DFT results

r2SCAN predicts that Cu2Ga2STe3 [C2] (shear strain of +1.8% between the [100] and [010] directions) has an energy difference ΔE with respect to the unstrained lattice of 1.063 meV/atom and a τ_shear of 0.761 GPa.
r2SCAN+D3(BJ) gives HfZrS2Se2 [Cm] ([010] axis strained by +3%, remaining dimensions unchanged) an energy difference ΔE with respect to the unstrained lattice of 8.567 meV/atom and an axial stress under uniaxial loading (tensile positive) of 3.711 GPa.
PET-OMat-S (machine-learned potential) predicts that Nb2Cr3Mo [R-3m] (-1% isotropic strain within the (0001) plane) has an energy difference ΔE with respect to the unstrained lattice of 2.404 meV/atom and a mean in-plane normal stress in the tension-positive convention of -2.585 GPa.
HSE06 gives YScAu2Ge2 [P3m1] (-0.8% isotropic strain within the (0001) plane) an energy difference ΔE with respect to the unstrained lattice of 2.111 meV/atom and a mean in-plane normal stress in the tension-positive convention of -2.120 GPa.
MACE-MPA-0 (machine-learned potential) predicts that YP5 [P21/m] (+1.6% uniaxial strain along [010]) has an energy difference ΔE with respect to the unstrained lattice of 1.695 meV/atom and an axial stress under uniaxial loading (tensile positive) of 1.629 GPa.
MACE-MPA-0 (machine-learned potential) gives Ag2TeI4 [I4/m] (+1.6% isotropic strain within the (100) plane) an energy difference ΔE with respect to the unstrained lattice of 1.147 meV/atom and a mean in-plane normal stress in the tension-positive convention of 0.263 GPa.
rev-vdW-DF2 predicts that Cs3RbLi2P2 [Pm] (+3% uniaxial deformation along [100]) has an energy difference ΔE with respect to the unstrained lattice of 0.695 meV/atom and an axial stress under uniaxial loading (tensile positive) of 0.207 GPa.
PBEsol gives wurtzite BeSe [P63mc] (-1.5% biaxial strain in the (11-20) plane) an energy difference ΔE with respect to the unstrained lattice of 5.067 meV/atom and a mean in-plane normal stress in the tension-positive convention of -2.778 GPa.